{"compound": "DyZnTl", "space_group": "P63/mmc", "method": "r²SCAN", "average atomic basin volume of dysprosium from Bader analysis [Å^3]": 18.6, "average atomic basin volume of zinc from Bader analysis [Å^3]": 19.0, "average atomic basin volume of thallium from Bader analysis [Å^3]": 30.4}